[r²SCAN] diamond-cubic Ge (Fd-3m), S–F defect pair (S_{Ge}–F_{i}), using measured cell parameters, net charge -1: net Bader charge of one germanium atom located 2.4 Å from the center of the defect, for the lower-valued of 2 kinds of site there = 0.22 e, net Bader charge of one germanium atom located 2.4 Å from the center of the defect, for the higher-valued of 2 kinds of site there = 0.53 e, average Bader charge of 2 Ge atoms 2.8 Å from the defect center = 0.30 e, Bader charge on a single Ge atom at 3.5 Å from the defect centre = 0.05 e, average Bader charge of 2 Ge atoms 3.8 Å from the defect center = 0.00 e, average Bader charge of 2 Ge atoms 3.9 Å from the defect center = 0.01 e